Computed values

* BaAg4As2 [P42/mnm]: HSEsol electronic DOS in a window of about ±0.4 eV centered on the Fermi energy 0.153 states/eV per atom
* W2Mo5C7 [P-6m2], Ta dopant on a Mo site (TaMo) (site 1 of 3), 6.67% Ta-doped: r2SCAN+SOC electronic DOS in a window of about ±0.4 eV centered on the Fermi energy 0.226 states/eV per atom